First-principles data

crystal; symmetry; functional; ρ [g/cc]; decomposition energy (negative if stable) [meV per atom]; cohesive energy of the solid [eV atom⁻¹]
Mo2Re3O2N8H5; Cm; r²SCAN+rVV10; 8.20; 22; 5.17